formula & symmetry & method & result \\
\hline
P₂Pd₈Y & C2/m & DFT-r2SCAN & field gradient Vzz (Y) 2.62 ×10²¹ V/m²; field gradient's asymmetry (Y) 0.75; field gradient Vzz (P) -2.89 ×10²¹ V/m²; field gradient's asymmetry (P) 0.67 \\
HfPo & P6₃/mmc & DFT-r2SCAN & mean Bader charge (Hf) 1.21 e; mean Bader charge (Po) -1.21 e \\
TlCuScF6 & C2 & r2SCAN+U & volume 17.1 Å³ per atom \\
IrLa₅S₄ & I4/m & r2SCAN+rVV10 & states at the Fermi level per eV per atom of its element (La 5d) 1.29; states at the Fermi level per eV per atom of its element (La 4f) 0.14; states at the Fermi level per eV per atom of its element (Ir 5d) 0.37; states at the Fermi level per eV per atom of its element (S 3p) 0.077 \\
Cu₃MoS₄ & P4̄3m & DFT-r2SCAN & states at the Fermi level per eV per atom of its element (Cu 3d) 0.28; states at the Fermi level per eV per atom of its element (Mo 4d) 2.53; states at the Fermi level per eV per atom of its element (S 3p) 0.44 \\
AgCuIrO₄ & Imma & DFT-HSE06 & calculated band gap 0.16 eV \\
Ni₂Rh₃V₃ & Pmmm & DFT-r2SCAN & elastic constant (C11) 326 GPa; elastic constant (C12) 171 GPa; elastic constant (C13) 203 GPa; elastic constant (C22) 382 GPa; elastic constant (C23) 188 GPa; elastic constant (C33) 309 GPa \\
Ag2Zn4Al & R-3m & DFT-r2SCAN & states at the Fermi level per eV per atom of its element (Ag 4d) 0.037; states at the Fermi level per eV per atom of its element (Zn 3d) 0.009; states at the Fermi level per eV per atom of its element (Al 3p) 0.31 \\